Calculated properties

compound & space group & functional & remark & highest Γ-point phonon frequency [cm^-1] \\
\hline
NiCo4VS8 & R3m & r2SCAN+U & without LO-TO splitting & 444 \\